Calculated properties

monoclinic GeNiPdSi in Pm, monoclinic, +3.6% shear strain between [100] and [010]
functional: DFT-LDA
avg. NN distance r$_{NN}$: 2.333 angstrom
shortest Ge nearest-neighbour distance: 2.344 angstrom
maximum distance from Ge to its first-shell neighbors: 2.824 angstrom

tetragonal Ag$_2$La$_2$O$_{10}$Zr$_3$ in I4/mmm, tetragonal
functional: MACE-MPA-0+D3(BJ) (machine-learned potential)
atomic volume: 14.7 A^3/atom

tetragonal NbO$_6$RuSr$_2$ in P4/mmm, tetragonal
functional: DFT (PBEsol)
density of states N(E) averaged over approximately E$_F$ ± 0.2 eV: 0.270 states/eV per atom
spin polarisation near the Fermi level: -28.37 %
largest local spin magnetic moment μ$_{spin}$: 0.809 Bohr magnetons

rhombohedral CdO$_3$Ti in R3c, rhombohedral, on the lattice of CdZrO3
functional: r2SCAN meta-GGA
stiffness matrix element C11: 150.6 GPa
stiffness matrix element C12: 66.24 GPa
stiffness matrix element C13: 0.82 GPa
stiffness matrix element C33: 82.70 GPa
stiffness matrix element C44: 8.79 GPa

trigonal CdSe$_4$Y$_2$ in P3m1, trigonal
functional: revTPSS
direction-averaged hole mass m$_h$ (harmonic mean): 1.821 m0

BaCaTi2O6 (barium calcium titanium oxide) in Fm-3m, #225, +1% isotropic strain within the (110) plane
functional: rigid-ion Morse (force field)
atomic volume: 12.3 A^3/atom

Cd4Te3Se in P-43m
functional: DFT (PBE)
calculated band gap E$_g$: 0.48 eV

tetragonal HgInNaSc in P4/nmm, tetragonal
functional: DFT (PBE)
density of states N(E) averaged over approximately E$_F$ ± 0.2 eV: 0.563 states/eV per atom